DFT results

Compound; Functional; Remark; Log10 of the desorption rate constant in s⁻¹ (200 °C); Log10 of the desorption rate constant in s⁻¹ (300 °C); Log10 of the desorption rate constant in s⁻¹ (400 °C)
AlH3(N(CH3)3) adsorbed on the Pt(111) surface; detailed balance with unit sticking on rev-vdW-DF2; this method missed its lab check on binding energies; 10.4; 11.3; 11.8
N2 adsorbed on RuAl(110) exposing both Al and Ru atoms; detailed balance with unit sticking on rev-vdW-DF2; this method missed its lab check on binding energies; 6.0; 7.5; 8.6
O2 on Al-terminated Ni2Al3(10-11); detailed balance with unit sticking on optB88-vdW//rev-vdW-DF2; "the same calculation in rev-vdW-DF2 missed its lab check on binding energies; some starts fell apart, so it may be short-lived"; -26.9; -19.3; -14.1
Al(CH3)Cl2 adsorbed on Al-terminated D023-ZrAl3(110); detailed balance with unit sticking on r2SCAN+rVV10//rev-vdW-DF2; the same calculation in rev-vdW-DF2 missed its lab check on binding energies; -4.0; -0.3; 2.2
CH3N(CH3)CH2C(CH3)O adsorbed on η2-CuAl(001) terminated by Al and Cu (axes b < c < a); detailed balance with unit sticking on RPBE//rev-vdW-DF2; the same calculation in rev-vdW-DF2 missed its lab check on binding energies; 7.3; 9.5; 11.1
SiBr2I2 adsorbed on tetragonal MoSi2(110) with mixed Mo/Si termination; detailed balance with unit sticking on r2SCAN+rVV10//rev-vdW-DF2; the same calculation in rev-vdW-DF2 missed its lab check on binding energies; -12.1; -7.0; -3.5